First-principles data

Calculations on Ni₃PdSb₃ in R-3m with r²SCAN+rVV10 yield a density of 9.07 g/cm³, an energy above competing phases of 43 meV/atom, a cohesive energy of 4.19 eV/atom and a states at Fermi level of 0.54 per eV per atom. Calculations on Ru₃H in P6₃/mmc with r²SCAN yield a volume of 10.7 Å³ per atom. With r²SCAN, we obtain for the (102) surface of CuAl2PN4 in I-42m a surface energy of 2.42 J/m². With r²SCAN, we obtain for U₄Co₃Ni in R3 (remark: the magnetic order is undecided) a net moment of 0.00 μB per atom. Calculations on Be2(BO3)(NO3) in P1 with r²SCAN yield a density of 2.16 g/cm³, an energy above competing phases of -44 meV/atom and a cohesive energy of 5.51 eV/atom. Calculations on Mg₃NBr in R3m with r²SCAN yield an energy of formation of -0.72 eV per atom. Calculations on Cu₅CoSc₆O₁₃ in Amm2 with r²SCAN+U yield a volume of 12.4 Å³ per atom. Calculations on TiV₂O₆ in P4₂/mnm with r²SCAN+U yield a density of 4.52 g/cm³.